Simulation summary

amorphous 36.1La2O3–63.9TiO2 (mol%) was studied in r²SCAN with HSE06's shift (remark: a learned potential made the glass), where its calculated Tauc-plot optical bandgap equals 4.588 eV and its n (λ = 633 nm) equals 2.146.

Within r²SCAN with HSE06's shift, amorphous 46In2O3–35GeO2–19ZnO (mol%) (remark: a learned potential made the glass) is found to have a calculated Tauc-plot optical bandgap of 2.372 eV and a n (λ = 633 nm) of 2.034.

amorphous Si16Se84 was studied in r²SCAN with HSE06's shift (remark: a learned potential made the glass; this method failed a lab check: Tauc gap, between like materials), where its calculated Tauc-plot optical bandgap equals 1.651 eV.

Within r²SCAN with HSE06's shift, amorphous As46Se19Te19S16 (remark: a learned potential made the glass; this method failed a lab check: Tauc gap, between like materials) is found to have a calculated Tauc-plot optical bandgap of 1.294 eV.

Within r²SCAN with HSE06's shift, amorphous 44.9Al2O3–47.8ZrO2–7.2TiO2 (mol%) (remark: a learned potential made the glass) is found to have a calculated Tauc-plot optical bandgap of 4.532 eV and a n (λ = 633 nm) of 1.923.

Within r²SCAN with HSE06's shift, amorphous Zr0.5Hf0.35Al0.15O1.497N0.285 (remark: a learned potential made the glass) is found to have a calculated Tauc-plot optical bandgap of 3.840 eV and a n (λ = 633 nm) of 2.234.

Within r²SCAN with HSE06's shift, amorphous Ge30Te40Se30 (remark: a learned potential made the glass; this method failed a lab check: Tauc gap, between like materials) is found to have a calculated Tauc-plot optical bandgap of 0.729 eV.

Within r²SCAN with HSE06's shift, amorphous 50.8B2O3–18.6La2O3–30.5ZrO2 (mol%) (remark: a learned potential made the glass) is found to have a calculated Tauc-plot optical bandgap of 5.894 eV and a n (λ = 633 nm) of 1.818.

amorphous As23Si15Te62 was studied in r²SCAN with HSE06's shift (remark: a learned potential made the glass; this method failed a lab check: Tauc gap, between like materials), where its calculated Tauc-plot optical bandgap equals 0.848 eV.

Within r²SCAN with HSE06's shift, amorphous 53SiO2–47MgO (mol%) (remark: a learned potential made the glass) is found to have a calculated Tauc-plot optical bandgap of 5.798 eV and a n (λ = 633 nm) of 1.569.

amorphous 72.6HfO2–27.4La2O3 (mol%) was studied in r²SCAN with HSE06's shift (remark: a learned potential made the glass), where its calculated Tauc-plot optical bandgap equals 5.319 eV and its n (λ = 633 nm) equals 2.074.

Within r²SCAN with HSE06's shift, amorphous Zr36Hf23Al22Si19 oxynitride with 37% N (remark: a learned potential made the glass) is found to have a calculated Tauc-plot optical bandgap of 3.781 eV and a n (λ = 633 nm) of 2.173.

Within r²SCAN with HSE06's shift, amorphous 79Ta2O5–21La2O3 (mol%) (remark: a learned potential made the glass) is found to have a calculated Tauc-plot optical bandgap of 4.868 eV and a n (λ = 633 nm) of 2.082.

Within r²SCAN with HSE06's shift, amorphous 72.2HfO2–16.5SiO2–8.2ZrO2–3.1Al2O3 (mol%) (remark: a learned potential made the glass) is found to have a calculated Tauc-plot optical bandgap of 5.510 eV and a n (λ = 633 nm) of 1.993.

Within r²SCAN with HSE06's shift, amorphous Sb50As16Te34 (remark: a learned potential made the glass; this method failed a lab check: Tauc gap, between like materials) is found to have a calculated Tauc-plot optical bandgap of 0.343 eV.

amorphous Hf73Sr15Si12 oxide was studied in r²SCAN with HSE06's shift (remark: a learned potential made the glass), where its calculated Tauc-plot optical bandgap equals 5.637 eV and its n (λ = 633 nm) equals 1.964.

amorphous 77.3In2O3–18.2WO3–4.5Al2O3 (mol%) was studied in r²SCAN with HSE06's shift (remark: a learned potential made the glass), where its calculated Tauc-plot optical bandgap equals 2.745 eV and its n (λ = 633 nm) equals 2.101.

Within r²SCAN with HSE06's shift, amorphous La0.43Al0.22Hf0.18Zr0.17O0.735N0.626 (remark: a learned potential made the glass) is found to have a calculated Tauc-plot optical bandgap of 3.108 eV and a n (λ = 633 nm) of 2.330.

Within r²SCAN with HSE06's shift, amorphous Ge42Te35Se23 (remark: a learned potential made the glass; this method failed a lab check: Tauc gap, between like materials) is found to have a calculated Tauc-plot optical bandgap of 0.603 eV.

amorphous 93.6SiO2–6.4Na2O (mol%) was studied in r²SCAN with HSE06's shift (remark: a learned potential made the glass), where its calculated Tauc-plot optical bandgap equals 7.159 eV and its n (λ = 633 nm) equals 1.468.

amorphous Ge33Se36Te31 was studied in r²SCAN with HSE06's shift (remark: a learned potential made the glass; this method failed a lab check: Tauc gap, between like materials), where its calculated Tauc-plot optical bandgap equals 0.991 eV.

amorphous 81.7HfO2–15.4Al2O3–3Y2O3 (mol%) was studied in r²SCAN with HSE06's shift (remark: a learned potential made the glass), where its calculated Tauc-plot optical bandgap equals 5.720 eV and its n (λ = 633 nm) equals 1.995.

amorphous 83ZrO2–17SiO2 (mol%) was studied in r²SCAN with HSE06's shift (remark: a learned potential made the glass), where its calculated Tauc-plot optical bandgap equals 5.267 eV and its n (λ = 633 nm) equals 2.086.

amorphous 73.8SiO2–23.6BaO–2.6B2O3 (mol%) was studied in r²SCAN with HSE06's shift (remark: a learned potential made the glass), where its calculated Tauc-plot optical bandgap equals 6.290 eV and its n (λ = 633 nm) equals 1.563.